Calculated properties

r²SCAN+D4 predicts that the (112̄0) facet of CuAgLi₄Sb₂ in R3m, no. 160 (11.5 Å thick) has a theoretical energy band gap of 0.41 eV.
PBEsol0 gives a neutral missing rubidium atom in RbCsI₂ in R3̄m, no. 166 (supercell size: 28 atoms) a theoretical largest spacing between adjacent energy levels near the Fermi level of 4.595 eV, a theoretical energy gap between occupied and unoccupied states of 0.871 eV and a maximum local spin moment of 0.085 μB.
PBE gives PbAu₂PSb in Amm2, no. 38 a theoretical energy band gap of 0.00 eV.
r2SCAN gives a neutral missing antimony atom (site 1 of 5) in Ga₃In₂Sb₅ in Cm, no. 8 (supercell size: 30 atoms, reference: pure elements) an energy of formation of 3.23 eV.
MACE-MPA-0+D3(BJ) (machine-learned potential) gives ScGaO3 in R3c a c44 of 75.59 GPa, a Hill-averaged Poisson ratio of 0.308, a polycrystalline longitudinal sound velocity of 7.505 km/s, a polycrystalline transverse sound velocity of 3.950 km/s and a Debye temperature (elastic) of 596.0 K.
PBE predicts that a neutral native niobium interstitial in gamma-Nb₅Si₃ (supercell size: 32 atoms) has an electronic density of states near the Fermi level (within about 0.4 eV) of 0.599 states/eV per atom.
PBEsol predicts that the (110) surface of TiTaRu2 in P4/mmm (6.5 Å film) (remark: doubtful) has an electronic density of states near the Fermi level (within about 0.2 eV) of 0.789 states/eV per atom.
r²SCAN+D3(BJ) gives a neutral native beryllium interstitial in BeBr₂ in Ibam, no. 72 (30-site supercell, μ_Be at the Be-rich limit) an energy of formation of 2.64 eV.
vdW-DF gives a nanosheet of PtSnS₄ in C2/m, no. 12 (1 monolayer) an E_f of -0.41 eV atom⁻¹.
PBEsol gives a neutral O vacancy (site 4 of 4) in Mg5ZnO6 in Cmmm (24-atom cell, from the pure elements) an energy of formation of 5.66 eV.
TPSS predicts that PbSiGe₂ in P4̄m2, no. 115 has an electronic density of states near the Fermi level (within about 0.4 eV) of 0.137 states/eV per atom and a max. Γ phonon freq. (computed cell) of 345.7 cm^-1.
PBEsol gives the (100) facet of polar orthorhombic ZrO₂ (7.9 Å thick) a nearest-neighbor distance averaged over all atoms of 2.021 angstrom, a slab thickness between the outermost nuclei of 7.169 angstrom and a minimum distance between any two atoms of 2.015 angstrom.
PET-OMat-S (machine-learned potential) gives the (110) facet of CuLiH₂ in I4̄2d, no. 122 (7.5 Å thick) a surface formation energy of 0.59 J/m^2.
PET-OMAD-S+D3(BJ) (machine-learned potential) gives a nanosheet of ZrAsBr in P3m1, no. 156 (1 monolayer) a cleavage energy E_cl of 0.61 J/m^2.
PBE+D3(BJ) gives antimony replacing zinc in SnZnO₃ in R3c, no. 161 (1 in every 8 substituted) a theoretical largest spacing between adjacent energy levels near the Fermi level of 0.633 eV and a theoretical energy gap between occupied and unoccupied states of 0.000 eV. As measured, undoped SnZnO3 (R3c) has a band gap of 3.4 eV.
PBE predicts that the (110) facet of NiSi₂ in Fm3̄m, no. 225 (7.6 Å thick) has an electronic density of states near the Fermi level (within about 0.2 eV) of 0.267 states/eV per atom.